Formula  Symmetry  Theory  Remark  Formation energy [eV per atom]
Ba2Au5BiSb2  P-4m2, No. 115  rSCAN  doubtful: it includes the strain energy of another functional's geometry  -0.46
ZrNbAl6  Amm2, No. 38  PBEsol  -  -0.37
HfTiSe2Te2  P3m1  rev-vdW-DF2  -  -1.00
KScS2  P6_3/mmc, No. 194  WC  doubtful: it includes the strain energy of another functional's geometry  -1.99
CdPb4SeTe4  Imm2  r2SCAN  -  -0.52
CaFeNiSi2  F222, No. 22  HSE06  doubtful: it includes the strain energy of another functional's geometry  -0.30
ScZr4TiGe4  P4/m, No. 83  r²SCAN+SOC  -  -0.86
Co3Ga2Ge2  R-3m  PBEsol  -  -0.31
FeNi7  P-6m2, No. 187  LDA  -  -0.01
Y4Co4Ga  C2/m  LDA  -  -0.38
HfSn2Se6  C2/m  rev-vdW-DF2  -  -0.63
Rb3KIn4P4H4  R3m, No. 160  r2SCAN  -  -0.42
Ru3Ge4  R-3m, No. 166  PBEsol  -  -0.05
Pb4MgSe2Te3  I4mm, No. 107  r2SCAN  -  -0.64
scheelite lutetium niobate  I4_1/a, No. 88  HSE06  -  -3.26
PbSrAsBr  R3m, No. 160  rev-vdW-DF2  -  -1.24